DFT results

formula	symmetry	case	theory	result
SrInZn₂Ga	Imm2	-	DFT (r2SCAN)	DOS within ~0.2 eV of E_F 0.325 states/eV per atom; direction-averaged Drude plasma frequency 5.646 eV; orientation-averaged ρλ product 14.57 10⁻¹⁶ Ω m²
In₃NAs₂	P3m1	-1% (101̄0) biaxial strain	MS0	DOS within ~0.2 eV of E_F 0.105 states/eV per atom; energy difference ΔE with respect to the unstrained lattice 1.910 meV/atom; mean in-plane stress σ_∥ (positive = tensile) -1.130 GPa
In₄Al₂As₃P₃	P3m1	-	PET-OMat-S (machine-learned potential)	enthalpy of formation -0.3 eV per atom
CsNa₂TaS₄	I4̄2m	-	DFT (r2SCAN)	electron band mass 1.08 m₀